| compound | symmetry | method | remark | result |
|---|---|---|---|---|
| Tm-Mg-Sn compound TmMgSn | I4/mmm, tetragonal | DFT (r2SCAN) | - | average Tm Bader charge 1.45 e; average Mg Bader charge 1.21 e; average Sn Bader charge -2.58 e |
| Cu-In-Ga compound Cu$_{2}$InGa$_{2}$ | P6$_{3}$/mmc, hexagonal | DFT (r2SCAN) | - | interband imaginary permittivity ε″ at 0.5 eV 99; interband imaginary permittivity ε″ at 0.75 eV 54; interband imaginary permittivity ε″ at 1 eV 44; interband imaginary permittivity ε″ at 1.25 eV 31; interband imaginary permittivity ε″ at 1.5 eV 27; interband imaginary permittivity ε″ at 2 eV 28 |
| Y4Ir7Ge6 | Im-3m | DFT (r2SCAN) | - | interband imaginary permittivity ε″ at 3 eV 18; interband imaginary permittivity ε″ at 5 eV 12 |
| (N$_{2}$H$_{5}$)(BF$_{4}$) | C2/c, monoclinic | r2SCAN+SOC | - | VB spin splitting 0.00 meV; valence-band spin-splitting strength α$_{v}$ 0.00 eV Å; magnitude of the conduction-band spin splitting 0.00 meV; conduction-band spin-splitting coefficient α 0.00 eV Å |
| TaNbC2 | R-3m | DFT (r2SCAN) | - | real part ε$_{1}$ of the complex permittivity for 633 nm light -6.5; imaginary part of the dielectric constant at a wavelength of 633 nm 9.6 |
| La-Ru-Sn compound La$_{2}$RuSn$_{2}$ | C2/m, monoclinic | DFT (r2SCAN) | - | average Bader volume per La atom 25.7 Å^3; average Bader volume per Ru atom 24.3 Å^3; average Bader volume per Sn atom 30.9 Å^3 |
| Bi2FeO6 | P321 | hybrid DFT (HSE06) | - | calculated energy band gap 0.00 eV |
| Zn-Al compound Zn$_{3}$Al$_{5}$ | P$\bar{1}$, triclinic | DFT (r2SCAN) | - | density of states at the Fermi energy 0.33 per eV per atom |
| manganese iron cobalt germanide MnFeCoGe | F$\bar{4}$3m, cubic | DFT (r2SCAN) | - | interband imaginary permittivity ε″ at 3 eV 32; interband imaginary permittivity ε″ at 5 eV 7.7 |
| LaMgMnSnO$_{6}$ | Pc, monoclinic | r2SCAN+U | - | T$_{CW}$ -3.3 K |
| potassium thallium antimonide KTl$_{2}$Sb | Cmcm, orthorhombic | r2SCAN+rVV10 | - | DOS(E$_{F}$) (with SOC) 0.19 per eV per atom |
| LaCrN3 | C2/c | DFT (r2SCAN) | - | density 5.21 g cm⁻³ |
| C$_{6}$H$_{8}$BaO$_{10}$S$_{2}$ | P$\bar{1}$, triclinic | r2SCAN+rVV10 | - | Ba 5p orbital occupancy per atom 6.0; mean energy of the filled barium 5p states measured from the valence band edge -11.14 eV; H 1s orbital occupancy per atom 0.4; mean energy of the filled hydrogen 1s states measured from the valence band edge -7.24 eV; C 2p orbital occupancy per atom 2.6; mean energy of the filled carbon 2p states measured from the valence band edge -5.16 eV |
| Mg-Ag compound MgAg | Pnma, orthorhombic | DFT (r2SCAN) | - | wavelength of the reflectance dip 520 nm; reflectance at the dip 63 % |
| Ca-Pd-Ag compound Ca$_{2}$PdAg | P2$_{1}$/m, monoclinic | DFT (r2SCAN) | - | elastic constant C$_{46}$ -0.6 GPa |
| tetragonal DyFe2B2 | I4/mmm | DFT (r2SCAN) | 4f moments left out | logarithmic volume derivative of the magnetic moment 0.07; bulk modulus 133 GPa |